crystal  case  theory  remark  result
GaN  pair made of a Ga monovacancy and a Zn atom occupying a Ga lattice site, charge -1, spin 3/2, about C1 symmetry, nucleus: Zn with 4 N at 1.97 to 2.04 Å, part of the defect, 1.97 Å from the atom with the most spin  DD-PBE0 on HSE06 geometries  the isotropic part lacks core polarization  isotropic part of the zinc-67 hyperfine coupling -6.60 MHz; axial component (A∥ − A_iso)/2 of the ⁶⁷Zn hyperfine tensor -0.79 MHz
otherwise H-passivated Si(001)-(2×1) surface  band of the antisymmetric Ge-H stretch of GeH2 bonded to two Ge (one mode per cell) at the reacting site after the step Ge2H6(g) → Ge2H5* + H* (at the two atoms of one dimer (bare Si and bare Ge)), 2.4 nm² per periodic cell  rev-vdW-DF2  the product may have lower forms  average bond length for the stretching mode 1.546 Å
MgO  Co atom occupying a Mg lattice site, charge +2, spin 1/2, about D3d symmetry, nucleus: Mg with 6 O at 2.07 to 2.13 Å, 2.99 Å from the atom with the most spin, mean of 12 alike  DD-PBE0 on HSE06 geometries  the sign means little, as η is near 1  ²⁵Mg quadrupolar coupling constant CQ 2.01 MHz
interstitial hydrogen in amorphous tin zinc oxide (Sn:Zn = 1:2)  -  HISS  a learned potential made the glass; not checked against measurements; in r2SCAN it would probably ionise first at some sites  σ(Ea,min) over sites for a single metal-to-metal H hop, q = -1 0.41 eV